Computed values

Q: What does HSE12s give for a neutral Pt vacancy (site 2 of 3) in Pt3B in P2221 (32-atom cell)?
A: The density of states N(E) averaged over approximately E$_F$ ± 0.4 eV is 0.340 states/eV per atom.

Task: estimate the HSE06 result for the $\mathrm{Nb_{V}}$ defect (8-fold site) in V$_7$Sn in I4/mmm, #139 (1 out of 28).
Answer: density of states N(E) averaged over approximately E$_F$ ± 0.4 eV 0.767 states/eV per atom

Q: What does r²SCAN+D3(BJ)-ATM give for the neutral $\mathrm{Au_{i}}$ defect in SrAu$_2$AgZn$_2$ in P$\bar{3}$m1, #164 (36 atoms per supercell)?
A: The density of states N(E) averaged over approximately E$_F$ ± 0.4 eV is 0.368 states/eV per atom.

Task: estimate the HISS result for the neutral $\mathrm{Ni_{i}}$ defect in Y$_2$Ir$_3$NiAl$_4$ in P$\bar{4}$m2, #115 (30 atoms per supercell).
Answer: density of states N(E) averaged over approximately E$_F$ ± 0.4 eV 0.379 states/eV per atom

Task: estimate the LDA result for the $\mathrm{Cu_{Co}}$ defect in Ta$_4$RhCo in P4/mcc, #124 (1 out of 4).
Answer: density of states N(E) averaged over approximately E$_F$ ± 0.4 eV 0.885 states/eV per atom

Q: What does BLYP give for the neutral $\mathrm{Au_{Ag}}$ defect (next to 3 Ag, 6 Au and 3 In) in Au$_5$Ag$_4$In$_3$ in Cm, #8 (36 atoms per supercell) (remark: doubtful)?
A: The density of states N(E) averaged over approximately E$_F$ ± 0.4 eV is 0.265 states/eV per atom.

Task: estimate the r2SCAN result for the neutral $\mathrm{B_{i}}$ defect in Ag$_7$Cu in P4/mmm, #123 (32 atoms per supercell).
Answer: density of states N(E) averaged over approximately E$_F$ ± 0.4 eV 0.267 states/eV per atom

Q: What does PBEsol give for Ca$_2$Rh$_3$Ni in R$\bar{3}$m, #166?
A: The density of states N(E) averaged over approximately E$_F$ ± 0.4 eV is 0.958 states/eV per atom.

Q: What does r²SCAN+rVV10 give for I substituting for Te (site 3 of 3) in SiTe in P-3m1 (1 in 24)?
A: The density of states N(E) averaged over approximately E$_F$ ± 0.4 eV is 0.174 states/eV per atom.

Task: estimate the HSE06 result for SrAuP in Immm, #71 (remark: doubtful).
Answer: density of states N(E) averaged over approximately E$_F$ ± 0.4 eV 0.072 states/eV per atom

Task: estimate the PBEsol result for V$_4$W$_3$Mn in P4/mmm, #123.
Answer: density of states N(E) averaged over approximately E$_F$ ± 0.4 eV 0.674 states/eV per atom

Q: What does optPBE-vdW give for Sr substituting for Ti in alpha-Ti in P63/mmc (2.08% Sr)?
A: The density of states N(E) averaged over approximately E$_F$ ± 0.4 eV is 1.333 states/eV per atom.

Task: estimate the r²SCAN+rVV10 result for a neutral O interstitial in Ru5CuAl6 in Immm (24-atom cell).
Answer: density of states N(E) averaged over approximately E$_F$ ± 0.4 eV 0.399 states/eV per atom

Task: estimate the AM05 result for the neutral $\mathrm{V_{Mn}}$ defect (site 1 of 4) in NbMn$_8$Ru$_3$ in P3m1, #156 (36 atoms per supercell).
Answer: density of states N(E) averaged over approximately E$_F$ ± 0.4 eV 1.237 states/eV per atom

Q: What does r2SCAN give for PtNiCu2Al6 in P3m1?
A: The density of states N(E) averaged over approximately E$_F$ ± 0.4 eV is 0.185 states/eV per atom.

Q: What does r2SCAN give for the neutral $\mathrm{V_{Mg}}$ defect (next to 4 Mg, 8 Rh and 2 Si) in Mg$_2$Rh$_3$Si in Cmmm, #65 (36 atoms per supercell)?
A: The density of states N(E) averaged over approximately E$_F$ ± 0.4 eV is 0.296 states/eV per atom.

Task: estimate the PBEsol result for Sn substituting for Ga in BaSrPd2Ga2 in P-3m1 (1 in 8).
Answer: density of states N(E) averaged over approximately E$_F$ ± 0.4 eV 0.712 states/eV per atom

Q: What does HSE06 give for the neutral $\mathrm{Mg_{Ca}}$ defect in CaMg$_2$La in Fm$\bar{3}$m, #225 (32 atoms per supercell)?
A: The density of states N(E) averaged over approximately E$_F$ ± 0.4 eV is 0.654 states/eV per atom.

Task: estimate the MGGAC result for Nb$_3$ZnIn$_2$ in P4/mmm, #123.
Answer: density of states N(E) averaged over approximately E$_F$ ± 0.4 eV 0.435 states/eV per atom

Task: estimate the PBEsol result for V$_3$Al in Pm$\bar{3}$n, #223.
Answer: density of states N(E) averaged over approximately E$_F$ ± 0.4 eV 1.477 states/eV per atom, spin polarisation in the vicinity of the Fermi level -3.18 % and maximum atom-resolved spin moment 0.138 Bohr magnetons

Task: estimate the r2SCAN result for Ta6Fe7 in R-3m.
Answer: density of states N(E) averaged over approximately E$_F$ ± 0.4 eV 0.841 states/eV per atom, spin polarisation in the vicinity of the Fermi level 12.14 % and maximum atom-resolved spin moment 2.587 Bohr magnetons

Q: What does PBEsol give for the neutral $\mathrm{V_{Pd}}$ defect (9-fold site) in SrPd$_2$Bi$_2$ in P$\bar{1}$, #2 (30 atoms per supercell)?
A: The density of states N(E) averaged over approximately E$_F$ ± 0.4 eV is 0.498 states/eV per atom.

Q: What does PBEsol give for a neutral Al vacancy in V6MoAl in Pm-3 (32-atom cell)?
A: The density of states N(E) averaged over approximately E$_F$ ± 0.4 eV is 1.224 states/eV per atom.

Q: What does PBEsol give for Cu$_2$NiGeS$_4$ in Fmm2, #42?
A: The density of states N(E) averaged over approximately E$_F$ ± 0.4 eV is 0.643 states/eV per atom and the spin polarisation in the vicinity of the Fermi level is -8.10 %.

Q: What does PBEsol give for a neutral Co vacancy in MnFe4Co3 in R-3m (32-atom cell)?
A: The density of states N(E) averaged over approximately E$_F$ ± 0.4 eV is 0.790 states/eV per atom, the spin polarisation in the vicinity of the Fermi level is 17.96 %, the net spin magnetisation per cell is 68.45 Bohr magnetons and the maximum atom-resolved spin moment is 2.772 Bohr magnetons.

Task: estimate the PBEsol result for Ca$_2$CoC$_2$N$_2$ in Ibam, #72.
Answer: density of states N(E) averaged over approximately E$_F$ ± 0.4 eV 0.293 states/eV per atom

Task: estimate the optB88-vdW result for the $\mathrm{Pt_{Ag}}$ defect in Y$_2$RuAgC in P4/mmm, #123 (1 out of 6).
Answer: density of states N(E) averaged over approximately E$_F$ ± 0.4 eV 0.485 states/eV per atom

Task: estimate the PBEsol result for Pt substituting for Rh in MgScRhZn in F-43m (1 in 8).
Answer: density of states N(E) averaged over approximately E$_F$ ± 0.4 eV 0.598 states/eV per atom

Q: What does PBEsol give for the neutral $\mathrm{Vac_{V}}$ defect (site 2 of 2) in V$_2$FeGa in Ama2, #40 (32 atoms per supercell)?
A: The density of states N(E) averaged over approximately E$_F$ ± 0.4 eV is 0.882 states/eV per atom.

Q: What does r2SCAN give for Na substituting for La in T′-La2CuO4 in I4/mmm (1 in 10)?
A: The density of states N(E) averaged over approximately E$_F$ ± 0.4 eV is 0.623 states/eV per atom.

Q: What does HSE06 give for Ga substituting for Al (site 3 of 3) in La2Au3Al4Ge in C222 (1 in 12)?
A: The density of states N(E) averaged over approximately E$_F$ ± 0.4 eV is 0.316 states/eV per atom.

Task: estimate the r2SCAN result for the neutral $\mathrm{Al_{Cu}}$ defect (site 2 of 2) in TiCu$_6$Al$_6$ in C2/m, #12 (26 atoms per supercell).
Answer: density of states N(E) averaged over approximately E$_F$ ± 0.4 eV 0.291 states/eV per atom